Within PBEsol ΔSCF on r2SCAN+rVV10 geometries, a surface Hf atom (bonded to 5 O and N, and to O of the adsorbate; 1.2 Å below the adsorbate-free surface's top heavy atom) beside intact adsorbed iPrOH on aminated monoclinic HfO2(001), with 3.8 bridging NH2 and 3.8 bridging OH per nm² (coverage 0.95 per nm²) (remark: its lab check passed, but had no case like this; the surface is metastable, as it has a lower form; its calibration, in a metal, may not carry over; less sure for a transition metal in a compound) is found to have an EB(Hf 4f7/2) (adsorbate-free surface E_vac = 0, calibrated to one experimental line) of 20.27 eV.